compound & symmetry & functional & remark & excess enthalpy over a mechanical mixture of Fm$\bar{3}$m Cs$_2$TeI$_6$ and Fm$\bar{3}$m Cs$_2$TeCl$_6$ [meV/atom] \\
\hline
Cs$_2$TeI$_3$Cl$_3$ & Fmm2, #42 & PBEsol & doubtful: the cell and its end members may not have kept one structure & 22.96 \\
Cs$_2$TeI$_4$Cl$_2$ & I4/mmm, #139 & PBEsol & doubtful: the cell and its end members may not have kept one structure & 17.62 \\